Simulation summary

tetragonal FeCo₅Zn₂ in I4/mmm by GGA-PBEsol → density of states within about 0.2 eV of the Fermi energy 0.814 states/eV per atom, spin polarization ratio near the Fermi energy -52.87 %, maximum local spin moment 2.578 Bohr magnetons
tetragonal MgZr₂Pt₉ in P4/mmm, (110) in-plane biaxial strain of +2% by OFR2 → density of states within about 0.4 eV of the Fermi energy 0.565 states/eV per atom
TaNbC2 in C2/m by PET-OMAD-S (machine-learned potential) (remark: without LO-TO splitting) → ω_max(Γ) 686 cm⁻¹
sigma-phase Ta₂Al, (001) in-plane biaxial strain of +1.2% by r²SCAN → theoretical band-gap energy 0.00 eV [experiment: unstrained Ta2Al (P42/mnm): band gap = 0 eV (metallic, no gap)]
Ba2CoCuN in P4/mmm by BEEF-vdW → bulk modulus K 54 GPa
trigonal In₃Cu₂Co₂Sb₃ in P3m1 by optPBE-vdW → heat of formation 0.04 eV/atom
NbAlCo2 in Amm2 by PET-OMat-S (machine-learned potential) → cell volume per atom 13.3 Å^3/atom
monoclinic RuO₄ in C2/c, (001) in-plane biaxial strain of -1% by TM → theoretical smallest direct gap 2.802 eV